LaCeO2 (C2/m) | r2SCAN meta-GGA (remark: the magnetic order is undecided) | magnetic moment 0.54 μ_B/atom
Ba3AlN3 (P21/c) | r²SCANh | magnetic moment 0.00 μ_B/atom
MgBeSiC2 (P3m1) | r2SCAN meta-GGA | magnetic moment 0.00 μ_B/atom
tetrarooseveltite (bismuth arsenate) | r2SCAN meta-GGA | magnetic moment 0.00 μ_B/atom
Cs3LiGe4O10 (P-421m) | HSE06 hybrid DFT | magnetic moment 0.00 μ_B/atom
Sc3Nb2InB8Sb (P3m1) | r2SCAN meta-GGA | magnetic moment 0.00 μ_B/atom
Bi2O3 (P-43n) | r2SCAN meta-GGA | magnetic moment 0.00 μ_B/atom
Ba3Ge2Si2Te (I-42m) | r²SCAN+rVV10 | magnetic moment 0.00 μ_B/atom